Computed values

Compound, Symmetry, System, Functional, Relative energy vs. the Amm2 ordering with 60% heteroatomic pairs [meV per atom]
Ni2Co3Ru5, "Amm2, No. 38", "Amm2 ordered phase, 30% dissimilar pairs", MACE-MPA-0 (machine-learned potential), 10.72